First-principles data

Compound & Space group & Case & Theory & Remark & Result \\
\hline
beta-Ga2O3 & C2/m & Ti on Ga's site next to a vacancy of Ga, in its lowest form at each charge & DD-r2SCAN & not checked against measurements & lowest principal value of the elastic dipole (positive if it expands the crystal) (charge -2, Fermi level at the valence band top) -7.4 eV; middle principal value of the elastic dipole (positive if it expands the crystal) (charge -2, Fermi level at the valence band top) 4.6 eV; highest principal value of the elastic dipole (positive if it expands the crystal) (charge -2, Fermi level at the valence band top) 10.2 eV \\
rearranged form of amorphous InGaZnO4 with OH, then modified (added HF: 3.4 per nm²) & - & recoil ejection of Zn from the surface, kick along the outward normal to the Zn atom, which has 3 Zn-O and 1 Zn-F bonds to the surface and lies 1.29 Å below the highest atom, 1.16 nm² cell at 0 K, one trajectory after a recoil of 10.38 eV, the departing fragment being the kicked atoms with any ligands that hung on them, less any that have broken away & r2SCAN molecular dynamics & may be off, as the trajectory didn't conserve energy well; a learned potential made the glass & force pulling the departing fragment back (at 10.3 fs) 1.70 eV/Å; force pulling the departing fragment back (at 19.3 fs) 2.79 eV/Å; force pulling the departing fragment back (at 29.8 fs) 4.36 eV/Å; force pulling the departing fragment back (at 41.8 fs) 5.26 eV/Å; force pulling the departing fragment back (at 58.3 fs) 5.42 eV/Å; force pulling the departing fragment back (at 104.82 fs) 1.68 eV/Å \\